DFT results

GaAl₆P₇ (space group I4̄m2)
functional: DFT-PBEsol
theoretical E_gap: 1.43 eV

Al₄NSb₃ (space group I4̄2m), +4.5% uniaxial strain parallel to [110]
functional: hybrid DFT (HSE06)
theoretical E_gap: 0.31 eV